{"formula": "ScPt intermetallic", "sg": "#63", "xc": "r2SCAN", "average Bader charge of Sc [e]": 1.66, "average Bader charge of Pt [e]": -1.66}
{"formula": "PtCu2Au8 intermetallic", "sg": "#12", "xc": "r2SCAN", "average Bader charge of Pt [e]": -0.13, "average Bader charge of Cu [e]": 0.42, "average Bader charge of Au [e]": -0.09}
{"formula": "Mn3Se2S2", "sg": "#2", "xc": "r2SCAN", "average Bader charge of Mn [e]": 1.24, "average Bader charge of Se [e]": -0.86, "average Bader charge of S [e]": -1.00}
{"formula": "Ta4GeB", "sg": "#124", "xc": "r2SCAN", "average Bader charge of Ta [e]": 0.68, "average Bader charge of Ge [e]": -1.17, "average Bader charge of B [e]": -1.55}
{"formula": "protactinium manganese iron phosphide PaMnFeP2", "sg": "#119", "xc": "r2SCAN", "average Bader charge of Pa [e]": 1.71, "average Bader charge of Mn [e]": 0.22, "average Bader charge of Fe [e]": -0.02, "average Bader charge of P [e]": -0.95}
{"formula": "nickel gallium boride Ni3GaB", "sg": "#194", "xc": "r2SCAN", "average Bader charge of Ni [e]": -0.08, "average Bader charge of Ga [e]": 0.38, "average Bader charge of B [e]": -0.14}
{"formula": "MoFeRuZn intermetallic", "sg": "#216", "xc": "r2SCAN", "average Bader charge of Mo [e]": 0.49, "average Bader charge of Fe [e]": 0.13, "average Bader charge of Ru [e]": -0.74, "average Bader charge of Zn [e]": 0.12}
{"formula": "Tl2CoF6", "sg": "C2/m", "xc": "r2SCAN+U", "average Bader charge of Tl [e]": 1.17, "average Bader charge of Co [e]": 1.95, "average Bader charge of F [e]": -0.72}
{"formula": "C38H20F12N4O4Pd2", "sg": "#2", "xc": "r2SCAN+rVV10", "average Bader charge of N [e]": -1.23, "average Bader charge of H [e]": 0.07, "average Bader charge of Pd [e]": 0.90, "average Bader charge of C [e]": 0.38, "average Bader charge of O [e]": -1.13, "average Bader charge of F [e]": -0.67}
{"formula": "CeI2Br", "sg": "#11", "xc": "r2SCAN+U", "average Bader charge of Ce [e]": 1.92, "average Bader charge of I [e]": -0.62, "average Bader charge of Br [e]": -0.69}
{"formula": "C12H10Cl2N2", "sg": "#14", "xc": "r2SCAN+rVV10", "average Bader charge of C [e]": 0.19, "average Bader charge of H [e]": 0.09, "average Bader charge of N [e]": -1.29, "average Bader charge of Cl [e]": -0.31}
{"formula": "gadolinium titanium oxide Gd2TiO5", "sg": "#14", "xc": "r2SCAN", "average Bader charge of Gd [e]": 2.18, "average Bader charge of Ti [e]": 2.22, "average Bader charge of O [e]": -1.32}